When a sheet of SnGeRhVTe6 (+4.8% biaxial strain in its plane) is calculated with GGA-PBE (remark: doubtful), the E_vac − E_VBM is 5.1 eV.
We ran PBE+SOC on a freestanding sheet of MoS2 (+1% uniaxial strain along a shortest lattice vector) and found that its E_vac − E_VBM is 5.9 eV.